First-principles data

At the r2SCAN+rVV10 level, Pb₄Br₄ICl₃ (#8) shows a highest zone-centre vibration of the computed cell of 163.9 cm⁻¹.
At the DFT-PBEsol level, AgCu7 (Fm-3m) shows an energy of formation of 0.06 eV/atom.
At the HSEsol level, BeHgPb2As4 (I-42m) shows a volume of 25.5 Å³/atom.
At the DFT-r2SCAN level, Co₂In₂Ge (#164) shows an energy of formation of 0.04 eV/atom.
At the DFT-HSE06 level, AgGa₄AlTe₈ (#111) shows a volume of 31.6 Å³/atom.
At the r2SCAN+rVV10 level, CuNb2S5O (P1) (+3% uniaxial strain along [010]) shows a volume of 21.0 Å³/atom.
According to DFT-HSE06, CsK₂ScP₂O₈ (#164) (under uniaxial strain of +2.4% in the [112̄0] direction) has a calculated smallest direct gap of 6.119 eV, an energy relative to the unstrained cell of 3.363 meV/atom and a uniaxial stress, positive in tension of 3.014 GPa.
According to PET-OMat-S (machine-learned potential), CsRbCa₂As₂ (#99) has a lowest optical phonon at the zone centre (negative if imaginary) of 43.46 cm⁻¹.
According to DFT-HSE06, InGaS₂Se (#8) (under biaxial strain of +0.75% in the (001) plane) has a lattice constant a of 13.28 Å, a lattice constant b of 3.863 Å, a lattice constant c of 5.571 Å, a density of 4.208 g/cm³, a mean distance to the nearest neighbour of 2.369 Å and a shortest distance from S to its first shell of neighbours of 2.325 Å.
According to DFT (LDA), O1-NiO2 (P-3m1) (+1.6% uniaxial strain along [1-100]) (remark: doubtful: it relaxed to a cell whose proportions differ from the given one's by over 8%; without LO-TO splitting) has a top optical phonon of 656 cm-1.
According to DFT-PBEsol, InGaPSb (#156) has a lowest optical phonon at the zone centre (negative if imaginary) of 34.49 cm⁻¹.
At the PET-OMAD-S+D3(BJ) (machine-learned potential) level, MgGaAlSeS₂Te (#1) shows a bulk modulus of 39 GPa.